Simulation summary

Within r2SCAN, Ge5Si3 in Pmm2 (+1.5% uniaxial strain along [100]) is found to have a longest distance from Ge to its first shell of neighbours of 2.454 Å and a mean transverse strain of -0.260 %.
Within PBE, Ge2STe in Pm (-1.6% biaxial strain in the (001) plane) is found to have a longest distance from Ge to its first shell of neighbours of 2.538 Å and a strain normal to the (001) plane of -0.003 %.
ordered Ge0.25Si0.75O2 in C2/m, monoclinic (biaxial ε_∥ = -1%, (010) plane) was studied in r2SCAN, where its longest distance from Ge to its first shell of neighbours equals 1.870 Å and its strain normal to the (010) plane equals 0.559 %.
F2 Ge1 in Pnma, orthorhombic (biaxial ε_∥ = -0.75%, (001) plane) was studied in PBE+D3(BJ), where its longest distance from Ge to its first shell of neighbours equals 1.990 Å and its strain normal to the (001) plane equals 0.634 %.
Within PBEsol, C1 Ge1 Si2 in Cm, monoclinic (under uniaxial strain of +2.4% in the [100] direction) is found to have a longest distance from Ge to its first shell of neighbours of 2.471 Å and a mean transverse strain of -0.998 %.
ordered GeS0.25Se0.75 in Pm, monoclinic (under 4 GPa) was studied in rev-vdW-DF2, where its longest distance from Ge to its first shell of neighbours equals 2.590 Å and its change in volume equals -9.418 %.
Within PBEsol, Ge1 O6 Si2 in C2, monoclinic (under uniaxial strain of +1% in the [001] direction) is found to have a longest distance from Ge to its first shell of neighbours of 1.746 Å and a mean transverse strain of -0.199 %.
Within PBE, Ti4Si3Ge in P2/m (-0.5% biaxial strain in the (001) plane) is found to have a longest distance from Ge to its first shell of neighbours of 3.022 Å and a strain normal to the (001) plane of 0.463 %.
GeSiO4 in P21/c (+1.5% uniaxial strain along [001]) was studied in r2SCAN, where its longest distance from Ge to its first shell of neighbours equals 1.893 Å and its mean transverse strain equals -0.402 %.
Within r2SCAN, ordered Sn0.4375Ge0.1875Si0.375 in Pm, monoclinic (biaxial ε_∥ = -1.5%, (010) plane) is found to have a longest distance from Ge to its first shell of neighbours of 2.649 Å and a strain normal to the (010) plane of 1.203 %.
Within r2SCAN, ordered Sn0.5Ge0.5N in Ima2, orthorhombic (biaxial ε_∥ = -0.75%, (001) plane) is found to have a longest distance from Ge to its first shell of neighbours of 1.900 Å and a strain normal to the (001) plane of 0.309 %.
Ge1 N4 Si2 in Cc, monoclinic (biaxial ε_∥ = -1%, (001) plane) was studied in PBEsol, where its longest distance from Ge to its first shell of neighbours equals 1.847 Å and its strain normal to the (001) plane equals 0.642 %.
Ge1 Si1 V1 in F222, orthorhombic (biaxial ε_∥ = +2.4%, (010) plane) was studied in PBE, where its longest distance from Ge to its first shell of neighbours equals 2.777 Å and its strain normal to the (010) plane equals -1.427 %.
Within PBE, ordered Sn0.25Si0.25Ge0.5 in Pmm2, orthorhombic (under 2 GPa) is found to have a longest distance from Ge to its first shell of neighbours of 2.615 Å and a change in volume of -3.334 %.
ordered Sn0.5Ge0.5C in Cm, monoclinic (biaxial ε_∥ = +1%, (001) plane) was studied in r2SCAN, where its longest distance from Ge to its first shell of neighbours equals 2.027 Å and its strain normal to the (001) plane equals -0.268 %.
As2 Ge1 S2 Te2 in Imm2, orthorhombic (under 2 GPa) was studied in r2SCAN, where its longest distance from Ge to its first shell of neighbours equals 2.227 Å and its change in volume equals -4.553 %.
C3 Ge1 Si4 in Amm2, orthorhombic (under uniaxial strain of +1% in the [001] direction) was studied in r2SCAN, where its longest distance from Ge to its first shell of neighbours equals 2.227 Å and its mean transverse strain equals -0.234 %.
Within PBE, SnSi3Ge4 in Amm2 (at 3 GPa) is found to have a longest distance from Ge to its first shell of neighbours of 2.576 Å and a change in volume of -4.181 %.
Within PBE, Ge1 O12 Si2 Sn3 in P2, monoclinic (under 5 GPa) is found to have a longest distance from Ge to its first shell of neighbours of 1.780 Å and a change in volume of -12.12 %.
Ge3 Ni1 Pt5 Si1 in Amm2, orthorhombic (under uniaxial strain of -3% in the [100] direction) was studied in PBEsol, where its longest distance from Ge to its first shell of neighbours equals 2.649 Å and its mean transverse strain equals 1.405 %.
Within PBEsol, orthorhombic NiGe in Pnma (+1.6% uniaxial strain along [100]) is found to have a longest distance from Ge to its first shell of neighbours of 2.486 Å and a mean transverse strain of -0.584 %.
Ge1 Ni1 Pt1 Si1 in Pmn21, orthorhombic was studied in PBEsol, where its longest distance from Ge to its first shell of neighbours equals 2.823 Å.
Within rev-vdW-DF2, alpha-GeS (biaxial ε_∥ = +1%, (100) plane) is found to have a longest distance from Ge to its first shell of neighbours of 2.477 Å and a strain normal to the (100) plane of -0.406 %.
Ge4 S1 Se2 Te1 in Pm, monoclinic (biaxial ε_∥ = -2%, (001) plane) was studied in rev-vdW-DF2, where its longest distance from Ge to its first shell of neighbours equals 2.855 Å and its strain normal to the (001) plane equals 0.914 %.